According to PBEsol+DMFT, TaIrCo4 in F-43m has a largest lasting moment of a d shell in the paramagnet of 0.530 μB and a largest instantaneous moment of a d shell of 1.522 μB.
At the DFT (LDA) level, the (101) surface of InGaTe2 in I4/mcm (7.8 Å film) shows an ionization energy of 4.4 eV.
At the r2SCAN+D3(BJ) level, the (101) surface of Rb4SSe in P4/mmm (13.5 Å film) shows an electron affinity of 0.8 eV.
At the TM level, a neutral Te-site vacancy (next to 2 Hf and 1 Ti) in a sheet of ordered Hf₀.₅Zr₀.₂₅Ti₀.₂₅Te₂ (periodic cell with 36 atoms) shows a density of states within about 0.4 eV of the Fermi level of 0.422 states/eV per atom.
At the AM05 level, the (112̄0) surface of CaMg₂PBi in #156 (8.9 Å thick film) shows an ionization energy of 3.9 eV.
At the PET-OMat-S (machine-learned potential) level, the (11-20) surface of HfNiP in P63/mmc (7.4 Å film) shows a surface energy of 2.0 J/m2.
According to DFT-r2SCAN, SnInNi₃Se₂ in #166 has a lattice constant a of 5.442 Å and a lattice constant c of 13.98 Å.
According to DFT-r2SCAN, a neutral O-site vacancy in MgSrBa₂O in #123 (periodic cell with 30 atoms) has a density of states within about 0.4 eV of the Fermi level of 0.819 states/eV per atom.